Simulation summary

Compound  Space group  Method  ΔH_f [eV atom⁻¹]
lithium aluminum disulfide  Pna2₁  r²SCAN  -1.48
Mn8FeGe  P4/nmm  r²SCAN  -0.03
CsNa₅S₃  Amm2  r²SCAN  -1.17
Sb₂As₂Te₃  R3̄m  r²SCAN+rVV10  0.04
ScFeC  P4₂/mmc  r²SCAN  -0.29
LiYTe₂  I4̄2d  HSEsol  -1.26
ThPTe  P2₁/c  HSE  -1.41
NaBiS2  C2/c  GGA-PBE  -0.74